SnZn2SiN4 [Pmn2_1], Ge_Si, 1/4 substitution by MS-B86bl (remark: doubtful: it includes the strain energy of another functional's geometry) => substitution energy E_sub 2.28 eV